Computed values

Calculations on the (110) face of B₂NP [#26] (7.5 Å film) with HLE17 yield a valence band maximum below the vacuum level of 6.53 eV.
With r2SCAN+rVV10, we obtain for the (010) face of ordered Cd₀.₇₅Zn₀.₂₅Se₀.₇₅Te₀.₂₅ [#8] (8.6 Å film) a valence band maximum below the vacuum level of 5.93 eV.
Calculations on the (010) surface of AgCd2GaSe4 [Cm] (4.2 Å film) with r2SCAN+D4 yield a valence band maximum below the vacuum level of 5.85 eV.
Calculations on the (110) face of Ba₄P₂O [#64] (13.0 Å film) with HISS+SOC yield a valence band maximum below the vacuum level of 2.72 eV.
Calculations on a neutral Zr-on-Te antisite (Zr_Te) in a sheet of ZrTeS₄ (36-atom cell) with r2SCAN+D3(BJ) yield a valence band maximum below the vacuum level of 6.38 eV.
Calculations on the (10-11) face of MgHfO₃ [#148] (17.5 Å film) with r2SCAN+D3(BJ) yield a valence band maximum below the vacuum level of 6.52 eV.
Calculations on the (010) face of ordered Mg₀.₅Cd₀.₂₅Zn₀.₂₅S [#8] (4.0 Å film) with LDA yield a valence band maximum below the vacuum level of 6.72 eV.
With HSE, we obtain for the (11-20) face of Sc₂CS [#194] (5.1 Å film) a valence band maximum below the vacuum level of 4.29 eV.
Calculations on the (11-20) surface of InAl4N2P3 [R3m] (5.5 Å film) with LDA yield a valence band maximum below the vacuum level of 5.43 eV.
With HSE, we obtain for the (100) surface of Y2NBi [P4/nmm] (4.5 Å film) a valence band maximum below the vacuum level of 3.83 eV.
Calculations on Cl substituting for I (next to 2 Mg and 1 Sr) in a sheet of SrMg2I6 (1 in 18) with GGA-PBEsol yield a valence band maximum below the vacuum level of 6.46 eV.
Calculations on the (10-10) surface of Cd5ZnTe6 [P31m] (6.8 Å film) with HSE yield a valence band maximum below the vacuum level of 5.90 eV.
With GGA-PBEsol, we obtain for the (010) face of Ge₉C [#8] (7.7 Å film) a valence band maximum below the vacuum level of 4.63 eV.
With r²SCAN, we obtain for the (11-20) face of KPbP [#186] (6.2 Å film) a valence band maximum below the vacuum level of 3.67 eV.
With HSE12+SOC, we obtain for the (11-20) face of ordered K₀.₅Na₀.₅HgBr₃ [#148] (14.2 Å film) a valence band maximum below the vacuum level of 7.57 eV.
With LDA, we obtain for the (11-20) surface of ScBN2 [P3m1] (4.6 Å film) a valence band maximum below the vacuum level of 3.57 eV.
With r²SCAN, we obtain for the (001) face of SrSeO₄ [#88] (9.1 Å film) a valence band maximum below the vacuum level of 7.53 eV.
With HSE, we obtain for the (100) face of ordered In₀.₈Ga₀.₂P₀.₈As₀.₂ [#119] (4.1 Å film) a valence band maximum below the vacuum level of 5.58 eV.
Calculations on the (10-10) surface of In2AlAs3 [P63mc] (7.3 Å film) with LDA yield a valence band maximum below the vacuum level of 5.12 eV.
Calculations on a nanosheet of Cu₂CrS₄ [#121] (2 layers) with HSE yield a valence band maximum below the vacuum level of 5.99 eV.
Calculations on a slab cut parallel to the (010) plane of Ca₂PbSnO₆ (about 12 Å thick (on the ordered crystal's own axes)) with vdW-DF2 yield a valence band maximum below the vacuum level of 6.36 eV.
Calculations on a nanosheet of ordered ZrS₀.₅Se₁.₅ [#31] (1 layer) with HSE06+D3 yield a valence band maximum below the vacuum level of 6.29 eV.
Calculations on the (010) face of In₄NP₂As [#8] (4.0 Å film) with HSE yield a valence band maximum below the vacuum level of 5.93 eV.
Calculations on the (001) face of ScSbTe [#62] (14.5 Å film) with BEEF-vdW yield a valence band maximum below the vacuum level of 4.80 eV.